Computed values

optB88-vdW gives Pd2CuIn(100) surface (space group I4/mmm) (4.1 Å film) (remark: doubtful) an E_vac − E_F of 4.88 eV.
PBEsol+DMFT gives CoAg2Cu2(001) surface (space group I4/mmm) (9.0 Å film) a long-time d-shell moment in the paramagnet (maximum over sites) of 1.617 μ_B, an instantaneous d-shell moment (maximum over sites) of 1.839 μ_B and a mass enhancement factor of 4.572.
hybrid DFT (HSE06) predicts that K5RbBr6 (space group Cm) has a calculated electronic band gap of 5.34 eV.
rev-vdW-DF2 gives Y5RuCu4(101) surface (space group P4/mmm) (10.0 Å film) (remark: doubtful) an electronic DOS in a window of about ±0.2 eV centered on the Fermi energy of 0.826 states/eV per atom.
DFT (PBEsol) gives the (11-20) surface of CaZnPH (space group R-3m) (9.9 Å film) a calculated electronic band gap of 0.93 eV.
DFT (PBEsol) gives Ag7Cu2(10-10) surface (space group P-3m1) (9.8 Å film) a surface energy of 1.12 J/m2.
HLE17 gives InAl2Sb3(010) surface (space group Cc) (13.3 Å film) an EA of 4.42 eV.
hybrid DFT (HSE06) predicts that CaScCu2Ge2(11-20) surface (space group P-3m1) (8.4 Å film) (remark: doubtful: it includes the strain energy of another functional's geometry) has a surface energy of 1.30 J/m2.
hybrid DFT (HSE06) gives a Ba_{i}⁰ center in Ba4SrSn3O12 (space group Im-3m) (40-atom cell) an electronic DOS in a window of about ±0.4 eV centered on the Fermi energy of 0.476 states/eV per atom.
DFT (LDA) gives ScInN2 (space group Pmc2_1) a hole effective mass (harmonic mean over directions) of 1.629 m₀.
DFT (PBEsol) gives a neutral Ti-on-Cu antisite (9-fold site) in Ti3Cu4Si2 (space group P-62m) (27-atom cell, from the pure elements) a formation energy of 1.55 eV.
DFT (PBEsol) predicts that HfTi3N (space group Amm2) (remark: doubtful: the cell and its end members may not have kept one structure) has a mixing energy relative to Ti4N and Hf4N in the Cmmm structure of 37.06 meV atom⁻¹.
HSE06+BSE gives a free-standing 2D crystal of ScTeI (space group P3m1) (2 layers) a binding energy of the lowest zero-momentum exciton of 0.383 eV.
LAK gives a Rh_{La}⁰ center in La2Rh3Al (space group R-3m) (24-atom cell, from the pure elements) (remark: doubtful: it includes the strain energy of another functional's geometry) a formation energy of 1.16 eV.
r2SCAN+SOC predicts that the (111) surface of Zr2Ir6B (space group Fm-3m) (9.3 Å film) (remark: doubtful: it includes the strain energy of another functional's geometry) has a surface energy of 2.50 J/m2.
hybrid DFT (HSE06) gives MnFe2PdNi2 (space group P4mm) an electronic DOS in a window of about ±0.2 eV centered on the Fermi energy of 0.309 states/eV per atom, a spin polarisation of the electronic states near the Fermi level of -37.86 % and a highest spin magnetic moment among all atomic sites of 4.055 μ_B.